Hf1 O4 Ti1 in P4/nmm
functional: r²SCAN
remark: doubtful
directionally averaged hole effective mass (harmonic mean): 0.655 m_0

C2H8MgN2O4S2 in P21/c, at 8 GPa
functional: rVV10
volume: 9.2 Å³/atom

Hg1 Pb1 Se6 Sn4 in P2/m
functional: MS-PBEl
E_form: -0.30 eV per atom

C6H4BBrO2 in C2/c
functional: r2SCAN+D3(BJ)
calculated band gap E_g: 3.89 eV

Al3 Cu1 Mo2 in P4/mmm
functional: PBEsol
K_0: 148 GPa

Au1 Ba4 Co1 in C2/m
functional: LDA
E_form: 0.04 eV per atom

BaRhSO6 in P312
functional: AM05
net magnetization: 0.00 Bohr magnetons per atom

Cd3Zn2Se4Te in Imm2
functional: HSE06
volume: 27.6 Å³/atom

Ge4 Ir1 Ni4 Pd1 Si2 in I4mm, +2.4% biaxial strain in the (100) plane, other dimensions held
functional: r²SCAN
density of electronic states g(E) within roughly 0.4 eV on either side of the Fermi level: 0.472 states/eV per atom
E_strain: 17.03 meV/atom
mean biaxial stress (tension positive): 7.677 GPa

Co4 Cr1 Ga3 in P4/mmm
functional: WC
density of electronic states g(E) within roughly 0.2 eV on either side of the Fermi level: 0.668 states/eV per atom
spin polarization near the Fermi level: 60.23 %
maximum atom-resolved spin moment: 1.518 Bohr magnetons

Cl4 Cu2 Mg1 in Aem2
functional: r2SCAN0
calculated direct gap E_g,dir: 3.872 eV

Hf1 Pt6 Y1 in Amm2
functional: BEEF-vdW
density of electronic states g(E) within roughly 0.4 eV on either side of the Fermi level: 0.484 states/eV per atom

Mo1 Se6 W2 in P-6m2
functional: LDA
calculated band gap E_g: 0.95 eV

Hf1 Pb1 Se3 in Pm-3m
functional: HLE16
remark: doubtful
directionally averaged hole effective mass (harmonic mean): 0.807 m_0

Cl6 In2 K1 Y1 in R3
functional: PBEsol
volume: 32.0 Å³/atom

TaMoCo5Cu in P4/mmm
functional: r2SCAN+SOC
net magnetization: 0.12 Bohr magnetons per atom